Compound & System & Method & Remark & Shortest distance from the molecule's C to the surface's Ti [Å] & Height of the precursor's Ru above the undisturbed layer's top heavy atom [Å] & Net Bader charge of the adsorbed molecule [e] \\
\hline
pristine TiN(100) & bis(ethylcyclopentadienyl)ruthenium adsorbed on a full inhibitor layer of pentanenitrile (bound by BuCN → C5H8N* + ½ H2; 2.8 per nm²), less one molecule per cell,, 1.78 nm² periodic slab model & r2SCAN+rVV10 & its electronic state is in doubt & 2.87 & -0.2 & 0.00 \\